| Crystal | Symmetry | System | Functional | Result |
|---|---|---|---|---|
| SrZn<sub>3</sub>Ga | I4mm, No. 107 | neutral point defect V<sub>Zn</sub> (4-fold site), calculated in a cell of 25 atoms | r²SCAN | mean outward displacement of first-shell atoms from the defect site -0.074 Å; maximum displacement of a host atom from its unrelaxed position 0.266 Å |
| Sc<sub>2</sub>S<sub>2</sub>Se (100) surface | Immm, No. 71 | 3.7-Å-thick slab | rev-vdW-DF2 | ionization energy 5.8 eV |
| BaCuBiSe3 | P21/m | (010) surface, 8.3 Å film | r²SCAN | ionization energy 4.4 eV |
| LaAl4 | I4/mmm | neutral Al vacancy (5-fold site), 25-atom cell | HSE06 | DOS within ~0.4 eV of E<sub>F</sub> 0.372 states/eV per atom |